First-principles data

Formula; System; Method; Remark; Minimum Si–S interatomic distance in charge state +4 [angstrom]
wurtzite CdS; silicon interstitial; HSE; the guest may have taken a host atom's site; 2.13